Computed values

Crystal & System & Method & Remark & Core-level Ta 4f7/2 binding-energy shift (relative to the substrate's own line) [eV] \\
\hline
bare cubic TaN(100), distorted & surface Ta atom (bonded to 5 N, and to Cl of the adsorbate; 0.5 Å below the adsorbate-free surface's top heavy atom) beside adsorbed atomic Cl, coverage 0.65 per nm² & RPBE ΔSCF on r2SCAN+rVV10 geometries & its lab check passed, but had no case like this; the thin slab distorts; the surface is metastable, as it has a lower form; the slab is probably too thin, so it may be 0.4 eV off & -0.03 \\